Calculated properties

Within r2SCAN with HSE06 band edges, an iridium-on-titanium substitution in rhombohedral BaTiO3 [No. 160] (under the most favourable growth conditions for the dopant, Δμ_Ir = 0 eV and Δμ_Ti = -7.78 eV relative to the elemental phases) (remark: not checked against measurements) is found to have a formation energy with Fermi level at valence band top (charge +4) of -4.60 eV, a formation energy with Fermi level at valence band top (charge +3) of -4.13 eV, a formation energy with Fermi level at valence band top (charge +2) of -3.36 eV, a formation energy with Fermi level at valence band top (charge +1) of -1.61 eV, a formation energy with Fermi level at valence band top (charge 0) of 0.32 eV and a formation energy with Fermi level at valence band top (charge -1) of 2.26 eV.
Nb [Im-3m] (in tension along [111], other stresses relaxed) was studied in r2SCAN meta-GGA (remark: past the first instability in r2SCAN), where its strain energy (at 30% tensile strain) equals 372.2 meV/atom, its strain energy (at 32.5% tensile strain) equals 436.6 meV/atom, its strain energy (at 35% tensile strain) equals 502.6 meV/atom, its strain energy (at 36.4% tensile strain) equals 538.6 meV/atom, its strain energy (at 37.5% tensile strain) equals 569.1 meV/atom and its strain energy (at 40% tensile strain) equals 633.5 meV/atom.
Within DD-r2SCAN, a phosphorus-on-oxygen substitution in rutile SnO2 [No. 136] (total magnetic moment 1 μB for q = +4 and 0 μB for q = +3) (remark: it has rearranged away from the named sites; one charge is never the lowest (negative U); the same atoms are lower as another defect; an unsure charge correction; from an extrapolated curve; such values missed their lab check) is found to have a relaxation energy (charge +3, from the geometry of charge +4) of 0.56 eV and a Huang Rhys factor (charge +3, from the geometry of charge +4) of 13.
The reaction Ge-Se + H2 → Ge-H + H-Se of one molecule with one Ge-Se bond in GeSe glass (single bond of length 2.53 Å chosen for a low saddle-point energy, nearest neighbours 2 Se and 1 Ge for the attacked Ge and 2 Ge for the leaving Se, angle at the latter 99°) was studied in r2SCAN+rVV10 (remark: this method missed its lab check on reaction energies; a learned potential made the glass), where its reaction energy (from the free gas and the empty glass, negative if favourable) equals 0.72 eV.